Crystal, Symmetry, Case, Method, Result
PbCd3SeS3, "Cm, no. 8", -, PET-MAD-S 1.6 (machine-learned potential), shear modulus (VRH average) 14.03 GPa; Young's modulus (Voigt–Reuss–Hill average) 37.30 GPa; highest phonon frequency at q = 0 for the cell used in the calculation 316.2 1/cm; mixing enthalpy with respect to Cm PbCd3S4 and Cm PbCd3Se4 0.251 meV atom⁻¹; Hill-averaged Poisson ratio 0.329; longitudinal acoustic velocity (polycrystalline average) 3.148 km/s
ordered Hg0.4Zn0.6Se0.8Te0.2(010), "Imm2, no. 44", 6.3 Å film, PBEsol, electron affinity 4.25 eV